Calculated properties

HSE06 hybrid DFT run on α-quartz SiO2 (P3221, trigonal), Ga-C pair (Ga_Si–C_O), minimum-energy configuration at every charge state (remark: the pair may not be bound; not checked against measurements) finished: (−/2−) CTL above the VBM = 6.05 eV
HSE06 hybrid DFT run on orthorhombic YF3, Br incorporated on the F sublattice, at the 4c lattice site, which has 3 yttrium and 8 fluorine atoms as neighbours (mean distance 2.63 Å) (remark: the carriers may be the host's own; a charge may not be stable; the host's gap may be too narrow) finished: (4+/2+) CTL above the VBM = 1.51 eV, (4+/2+) CTL below the CBM = 8.72 eV, (0/2−) CTL above the VBM = 9.49 eV, (0/2−) CTL below the CBM = 0.74 eV, (2−/3−) CTL above the VBM = 9.49 eV, (2−/3−) CTL below the CBM = 0.73 eV
r2SCAN meta-GGA run on diamond cubic Si (Fd-3m), Zn on Si's site next to interstitial C, net spin 0 μB at charge 0 and 1 μB at charge -1, in a metastable form at charge -1 (remark: it has rearranged away from the named sites; the same atoms are lower as another defect; one charge would lose its carrier to a band; this method missed its lab check) finished: (0/−) CTL above the VBM = 0.86 eV, (0/−) CTL below the CBM = -0.09 eV
HSE06 hybrid DFT run on HfZrO4 (Pc, monoclinic), O self-interstitial, overall spin moment 0 μB when the defect charge is +2, 1 μB when it is +1, metastable arrangement when it is +1 (remark: one charge is never the lowest (negative U)) finished: (2+/+) CTL above the VBM = 1.53 eV, (2+/+) CTL below the CBM = 4.09 eV